Al7Pd3 (No. 229) was studied in DFT-r2SCAN, where its reflectivity at 450 nm equals 55 %, its reflectivity at 550 nm equals 59 %, its reflectivity at 633 nm equals 56 % and its reflectivity at 650 nm equals 55 %.
Sc2TiInC (P4/mmm) was studied in DFT-r2SCAN, where its reflectivity at 450 nm equals 53 %, its reflectivity at 550 nm equals 53 %, its reflectivity at 633 nm equals 49 % and its reflectivity at 650 nm equals 49 %.
Within DFT-r2SCAN, HfMo2Al2 (P4/mbm) is found to have a reflectivity at 450 nm of 51 %, a reflectivity at 550 nm of 48 %, a reflectivity at 633 nm of 46 % and a reflectivity at 650 nm of 47 %.
AgHfMgPd (No. 216) was studied in DFT-r2SCAN, where its reflectivity at 450 nm equals 40 %, its reflectivity at 550 nm equals 43 %, its reflectivity at 633 nm equals 46 % and its reflectivity at 650 nm equals 49 %.